Q: What does GGA-PBEsol give for HfNi$_{2}$Si$_{2}$ (I4/mmm) (ε_[110] = -1%, uniaxial)?
A: The V/N is 13.2 Å3/atom.